With optB88-vdW//rev-vdW-DF2, we obtain for atomic H adsorbed on Rh(211) precovered with 7.5 CH3 per nm² (1.07 nm² cell) (remark: the same calculation in rev-vdW-DF2 missed its lab check on clean surfaces) a ΔE_form, H2(g) reference of -0.29 eV and a coverage-induced change in adsorption energy from the clean surface (positive if weaker) of 0.23 eV.
Calculations on a complex of carbon-site fluorine and silicon-site arsenic (FC–AsSi) in 4H-SiC (4H polytype, charge +2, on the C site with 4 Si at 1.89 Å and the Si site with 4 C at 1.89 to 1.90 Å, atom: As with 3 C at 1.95 to 1.98 Å, part of the defect) with HSE06 ΔSCF on r2SCAN geometries (remark: such values missed their lab check) yield a ΔE_B(As 3d) relative to As_Si (q = +1) of -1.16 eV.
Calculations on a complex of gallium-site zinc and oxygen-site nitrogen (ZnGa–NO) in monoclinic Ga2O3 (defect charge +3, Ga site with CN = 4 and O site with CN = 3, C1 (pseudo-Cs) symmetry) with PBEsol at r2SCAN's lattice yield an average N–O bond length over 2 bonds to the defect N of 1.373 Å.
With TASK on r2SCAN+rVV10 geometries, we obtain for a shorted capacitor of tetragonal (P42/nmc) ZrO2 (100) between O-ended IrO2(100) electrodes (8 cation planes thick, clamped to the polar phase's lattice, pseudocubic indices, fourfold axis in the plane along the polar phase's long axis, rutile IrO2 strained to fit the film, single domain) (remark: the same calculation in HSE06 missed its lab check) a mean of the top- and bottom-electrode barrier heights for electrons of 2.93 eV and an average p-type Schottky barrier height of the two interfaces of 2.30 eV.
Calculations on tantalum diffusion by exchange with a vacancy in Ni3Si [Pm-3m] (replacing nickel, with a nickel-site vacancy as its partner) with r²SCAN yield a q_Bader(Ta) at the transition state of 1.26 e, a magnetic moment of Ta at the transition state of 0 Bohr magnetons, a saddle-point relaxation volume of 8.1 Å^3, a shortest Ta–Ni separation in the transition-state geometry of 2.46 Å and a shortest Ta–Si separation in the transition-state geometry of 2.58 Å.
Calculations on the Si-terminated (021) surface of C49-TiSi2 containing one Ag-on-Ti point defect at a depth of 4.5 Å (a < c < b setting) with rev-vdW-DF2 (remark: this method missed its lab check on pure metals; the real surface would probably be partly covered by its own adatoms) yield an energy to replace one titanium atom with silver using the elemental solids as reservoirs of 4.12 eV.
With HSE06, we obtain for interstitial Mn in ZrSiO4 [I41/amd] (remark: a lower state may be missing; this method missed its lab check) a max. stable charge state q of 4 e.
With detailed balance with unit sticking on optB88-vdW//rev-vdW-DF2, we obtain for cyclo[C(CH2)CHCHCHCH] adsorbed on Si-terminated ZrSi2(021) (axes c < a < b) (remark: the same calculation in rev-vdW-DF2 missed its lab check on binding energies) a log10 k_des (s⁻¹) at 200 °C of -5.7, a log10 k_des (s⁻¹) at 300 °C of -1.6 and a log10 k_des (s⁻¹) at 400 °C of 1.3.